Calculated properties

optB88-vdW gives WC-type tantalum arsenide (+1.5% biaxial strain in the (0001) plane) a minimum optical phonon frequency ω_min at the Γ point (imaginary modes negative) of 228.5 1/cm.